{"compound": "α-cristobalite SiO2(101) with 4.9 single silanols per nm²", "system": "band of the Si-O stretch of OH bonded to Si (mixed with the motion of the slab's own bonds; bend of OH bonded to Si; the higher in wavenumber of 2 such; 2 modes per cell) at the reacting site after the step O-SiH2I* + H2O → O-SiH2(OH)* + HI (earlier: SiH2I2 binds at O-H and loses I as HI), 1.6 nm² cell", "method": "r²SCAN+rVV10", "remark": "not checked against measurements; the product may have lower forms", "integrated IR absorption intensity per cell, polarised along the surface normal [km/mol]": 130}
{"compound": "2×1 Si(001) surface (clean except at the reaction site)", "system": "band of the antisymmetric Ge-Si stretch of SiH bonded to two Ge and Si (mixed with the motion of the slab's own bonds; one mode per cell) at the reacting site after the step SiH2* → SiH* + H* (bridging neighbouring atoms of two dimers in one row (Ge and Ge)), 2.4 nm² supercell", "method": "DFT (PBEsol)", "remark": "not checked against measurements; the product may have lower forms", "integrated IR absorption intensity per cell, polarised along the surface normal [km/mol]": 0.1}
{"compound": "bare Ru(0001)", "system": "band of the bend of CH bonded to two C, Pt and Ru (mixed with the C-C stretch of CH bonded to two C, Pt and Ru; C-C stretch of CH2 bonded to C and Ru; the 4th highest in wavenumber of 8 such; one mode per cell) at the reacting site after the step Pt(MeCp)Me3 → C9H15Pt* + H* (Pt(MeCp)Me3 dissociates at a C-H bond of the ring's methyl), 1.0 nm² cell", "method": "r²SCAN+rVV10", "remark": "not checked against measurements; the product may have lower forms", "integrated IR absorption intensity per cell, polarised along the surface normal [km/mol]": 0.1}
{"compound": "β-Si3N4(0001) with 6.0 NH2 and 6.0 NH per nm²", "system": "band of the wag of CH2 bonded to two C (mixed with the C-C stretch of CH2 bonded to two C; C-C stretch of CH bonded to two C and Ru; the lower in wavenumber of 2 such; one mode per cell) at the reacting site after the step Ru(chd)(CO)3 → Ru(chd)(CO)2* + CO (chd = 1,3-cyclohexadiene), 1.5 nm² cell", "method": "DFT (PBEsol)", "remark": "not checked against measurements; the product may have lower forms", "integrated IR absorption intensity per cell, polarised along the surface normal [km/mol]": 0.9}
{"compound": "amorphous InGaZnO4 slab bearing 6.9 OH per square nanometer of surface", "system": "band of the bend of OH bonded to two Zn (the lower in wavenumber of 2 such; one mode per cell) at the reacting site after the step O-H* + O-AlMe2* → (O)2AlMe* + CH4 (earlier: AlMe3 monomer binds at O-H and loses Me as CH4), 1.2 nm² supercell", "method": "rev-vdW-DF2", "remark": "not checked against measurements; one small patch, and a learned potential made the glass; the product may have lower forms", "integrated IR absorption intensity per cell, polarised along the surface normal [km/mol]": 1.2}